Task: estimate the PBEsol result for orthorhombic Ru2GdB2 in Fddd, orthorhombic.
Answer: electron phonon coupling lambda (carriers by spin, minority) 0.31 and transport electron phonon coupling (carriers by spin, minority) 0.35

Q: What does r2SCAN give for rhombohedral Ag2Sr3 in R-3, rhombohedral?
A: The electron phonon coupling lambda is 0.22, the three lowest branches share of lambda is 25 %, the superconducting temperature is 0.00 K, the superconducting temperature anisotropic is 0.00 K, the Sommerfeld coefficient with phonon enhancement is 8.6 mJ/(K² mol of formula units) and the states of both spins at Fermi level is 0.60 per eV per atom.

Q: What does r2SCAN give for monoclinic In3Rh2La3 in C2/m, monoclinic?
A: The electron phonon coupling lambda is 0.46, the three lowest branches share of lambda is 24 %, the superconducting temperature is 0.46 K, the superconducting temperature anisotropic is 0.48 K, the superconducting temperature by McMillan's formula is 0.53 K and the superconducting temperature by Allen and Dynes formula is 0.54 K.

Task: estimate the r2SCAN result for cubic GaNi2Sc in Fm-3m, cubic.
Answer: electron phonon coupling lambda 0.45, three lowest branches share of lambda 63 %, superconducting temperature 0.50 K, superconducting temperature anisotropic 0.54 K, superconducting temperature by McMillan's formula 0.58 K and superconducting temperature by Allen and Dynes formula 0.59 K